Calculated properties

Formula & Space group & Case & Functional & Result \\
\hline
Cu2 S1 Se1 & P3m1, No. 156 & - & r²SCAN & DOS near EF (about ±0.4 eV) 0.309 states/eV per atom \\
Co2 Fe3 Pt1 & Imma, No. 74 & under biaxial strain of +0.5% in the (001) plane & PBE & lattice parameter a 3.930 Å; b 6.491 Å; lattice parameter c 11.71 Å; mass per unit volume 10.69 g cm⁻³; average nearest-neighbour interatomic distance 2.476 Å; minimum distance from Co to its nearest neighbors 2.443 Å \\